## BaSbSe2F in P2_1/c, nanosheet, 1-layer slab
rev-vdW-DF2 results
calculated smallest direct gap: 1.511 eV

## potassium hafnium hydride (K2HfH6) in P-62m
hybrid DFT (HSE06) results
mean electron effective mass: 1.37 m_e